Q: What does r2SCAN give for CrMnIrGa (No. 216)?
A: The interband contribution to ε2 at 3 eV is 15 and the interband contribution to ε2 at 5 eV is 10.